Simulation summary

| crystal | case | theory | remark | transition level below conduction band (+1/-1) [eV] |
|---|---|---|---|---|
| O-site F dopant in a-InGaZnO4 | 3-fold O site, pre-defect distances 1.85/1.86 Å to Ga and 2.11 Å to Zn | r2SCAN | a learned potential made the glass; not checked against measurements; one site in one model; includes a lasting rearrangement of the glass | -0.19 |